Computed values

compound  space group  system  method  remark  result
TaLiO3  P4/mbm, no. 127  -  DFT (PBE)  doubtful: it includes the strain energy of another functional's geometry  energy per atom referenced to the Pnma structure -51.45 meV atom⁻¹
Pt2CoMo3Si3  P3m1, no. 156  -  PET-OMat-S (machine-learned potential)  without LO-TO splitting  highest optical phonon frequency at Γ 340 cm-1
GaAl5Sb6  Pm  -  DFT (PBEsol)  -  cell volume per atom 29.2 Å^3/atom
Fe3PtSiS2  R-3m, no. 166  -  PET-OMat-S (machine-learned potential)  doubtful: it relaxed to a cell whose proportions differ from the given one's by over 8%  lowest zone-centre optic mode frequency (negative when imaginary) -90.80 cm-1
SnCuAg2  P-6m2, no. 187  -  DFT (PBE)  doubtful  average electron speed at the Fermi level 10.60 10⁵ m/s
TaYO4  P21, no. 4  biaxial ε_∥ = -2%, (001) plane  revPBE  -  electron band mass 1.54 m_0
W4S5Te3  Pm, no. 6  -  SevenNet-0 (machine-learned potential)  doubtful: it includes the strain energy of another functional's geometry  E_f -0.55 eV/atom
Co4MoTi  F-43m, no. 216  -  DFT-LDA  -  cell volume per atom 11.4 Å^3/atom
NaTlO  P63mc  +0.5% biaxial strain in the (0001) plane  WC  -  calculated electronic band gap 0.90 eV
KAuF4  I4/mcm  -  DFT (PBE)  doubtful  average distance from each atom to its closest neighbor 2.088 Å
MgKP  P4/nmm, no. 129  biaxial ε_∥ = -4.5%, (110) plane  DFT (PBE)  without LO-TO splitting  highest optical phonon frequency at Γ 347 cm-1
LuCaNH2  P-6m2, no. 187  -  rev-vdW-DF2  -  cell volume per atom 20.1 Å^3/atom